crystal; symmetry; theory; formation energy [eV/atom]
TbNi2O4; Cmcm; PBE+U; -2.09